- hafnium titanium vanadium nitride (Hf₂TiVN₄) (space group P4mm): PET-OMat-S (machine-learned potential) shear modulus (Hill average) 133.5 GPa, Young's modulus (Hill average) 339.2 GPa, elastic constant C11 447.7 GPa, elastic constant C12 206.1 GPa, elastic constant C13 113.1 GPa, elastic constant C33 461.1 GPa
- SnHf₂SiO₈ (space group I4̄m2): SevenNet-l3i5 (machine-learned potential) shear modulus (Hill average) 67.75 GPa, Young's modulus (Hill average) 182.2 GPa, elastic constant C11 330.8 GPa, elastic constant C12 89.48 GPa, elastic constant C13 130.2 GPa, elastic constant C33 421.7 GPa
- scandium bismuth iron oxide (ScBiFe₂O₆) (space group R3): PET-OMat-S (machine-learned potential) shear modulus (Hill average) 63.51 GPa, Young's modulus (Hill average) 165.1 GPa, elastic constant C11 261.7 GPa, elastic constant C12 124.7 GPa, elastic constant C13 81.16 GPa, elastic constant C33 177.7 GPa
- zirconium molybdenum nitride (ZrMo₂N₃) (space group C2/m): MACE-MPA-0 (machine-learned potential) shear modulus (Hill average) 70.93 GPa, Young's modulus (Hill average) 195.6 GPa, Poisson's ratio (Hill average) 0.379, longitudinal speed of sound in a polycrystal 6.738 km/s, transverse speed of sound in a polycrystal 2.973 km/s, elastic Debye temperature 446.4 K
- potassium antimonide (K₄Sb₃) (space group Cmcm): PET-OMat-S (machine-learned potential) shear modulus (Hill average) 8.91 GPa, Young's modulus (Hill average) 22.08 GPa, Poisson's ratio (Hill average) 0.240, longitudinal speed of sound in a polycrystal 2.948 km/s, transverse speed of sound in a polycrystal 1.725 km/s, elastic Debye temperature 164.7 K
- CeBa2NbO6 (space group P4/mmm): SevenNet-l3i5 (machine-learned potential) shear modulus (Hill average) 58.79 GPa, Young's modulus (Hill average) 152.2 GPa, elastic constant C11 235.0 GPa, elastic constant C12 71.94 GPa, elastic constant C13 66.58 GPa, elastic constant C33 229.7 GPa
- CrMoN2 (space group P-3m1): SevenNet-l3i5 (machine-learned potential) shear modulus (Hill average) 117.1 GPa, Young's modulus (Hill average) 308.1 GPa, elastic constant C11 385.3 GPa, elastic constant C12 197.0 GPa, elastic constant C13 179.6 GPa, elastic constant C33 675.0 GPa
- Zr2Ga3Al3 (space group I-4m2): PET-OMAD-S (machine-learned potential) shear modulus (Hill average) 69.77 GPa, Young's modulus (Hill average) 169.0 GPa, elastic constant C11 180.0 GPa, elastic constant C12 55.80 GPa, elastic constant C13 57.05 GPa, elastic constant C33 177.0 GPa